Calculated properties

## AgGeSeS₂ (No. 12)
HSE06+D3(BJ) results
remark: doubtful: it includes the strain energy of another functional's geometry
formation energy per atom: -0.2 eV atom⁻¹

## Sc₂Se, (100) thin film, thickness of about 7 Å, with substitution of the outermost Sc by Ag
PBEsol results
average nearest-neighbour interatomic distance: 2.675 angstrom
vertical height h between the lowest and highest atoms: 6.783 angstrom
distance from a substituted site to the nearest host atom in the film: 2.839 angstrom